DFT-HSE06 run on β-silicon nitride (P63/m, No. 176), Pd replacing Si, charge -1, spin 3/2, about Cs symmetry, nucleus: Pd with 4 N at 1.95 to 2.03 Å, part of the defect and with the most spin (remark: transition-metal guests' couplings missed their lab check; the ground state is unsure; the orbital term is left out, and may be large) finished: dipolar ¹⁰⁵Pd hyperfine coupling constant T (A∥ = A_iso + 2T) = -6.46 MHz